Calculations on Na2PbClF6 (Fm-3m) with r²SCAN yield a formation energy of -1.83 eV per atom.